| crystal | symmetry | system | theory | remark | electron effective mass [electron masses] |
|---|---|---|---|---|---|
| Al<sub>3</sub>In<sub>4</sub>P<sub>6</sub>As | R3m, no. 160 | - | PBEsol | doubtful | 0.38 |
| C<sub>9</sub>H<sub>5</sub>N | P-1, no. 2 | pressure: 1.5 GPa | r2SCAN+D3(BJ) | doubtful | 2.54 |